With HSE06 on r2SCAN geometries, we obtain for a Ga atom (bonded to 5 O; 3.32 Å from the defect) at an O vacancy (charge +2; the missing O was bonded to 1 In, 1 Ga and 1 Zn; nearest metals Ga at 2.1 Å, Zn at 2.1 Å, In at 2.2 Å, Ga at 3.1 Å and Ga at 3.3 Å) in amorphous oxide with a metal composition of In:Ga:Zn = 3:2:1 (remark: such values missed their lab check; a learned potential made the glass) a ⁷¹Ga quadrupole coupling C_Q (eQV_zz/h) of -23.8 MHz.
Calculations on a Ga atom (bonded to 4 O; 3.56 Å from the defect) at interstitial H (charge -1; as H on metal; nearest metals Ga at 1.5 Å, In at 2.3 Å, Ga at 3.2 Å, In at 3.3 Å and Ga at 3.3 Å) in amorphous In-Ga oxide (In:Ga = 1:1) with LAK on r2SCAN geometries (remark: such values missed their lab check; a learned potential made the glass; usually not the lowest form at this charge) yield a ⁷¹Ga quadrupole coupling C_Q (eQV_zz/h) of 34.5 MHz.
Calculations on a Ga atom (bonded to 4 O; 2.99 Å from the defect) at interstitial H (charge +1; as a hydroxyl; nearest metals Ga at 2.5 Å, In at 2.9 Å, In at 2.9 Å, Ga at 3.0 Å and Ga at 3.2 Å) in indium gallium oxide (amorphous, 1 In per 2 Ga) with HSE06 on r2SCAN geometries (remark: such values missed their lab check; a learned potential made the glass; the structure isn't a minimum in HSE06) yield a ⁷¹Ga quadrupole coupling C_Q (eQV_zz/h) of 21.8 MHz.
With HSE06 on r2SCAN geometries, we obtain for a Ga atom (bonded to 4 O; to 5 O without the defect; 2.95 Å from the defect) at an O vacancy with one H 4.2 Å away (charge -1; as H on metal; the missing O was bonded to 1 In and 2 Ga; the metals nearest to the vacant site are Zn at 1.7 Å, In at 1.8 Å, In at 2.3 Å, In at 2.4 Å and Ga at 3.5 Å) in amorphous oxide with a metal composition of In:Ga:Zn = 4:1:1 (remark: such values missed their lab check; a learned potential made the glass; metals trap two of the electrons, and in HSE06 such forms are almost never as stable as charge +1) a ⁷¹Ga quadrupole coupling C_Q (eQV_zz/h) of 23.3 MHz.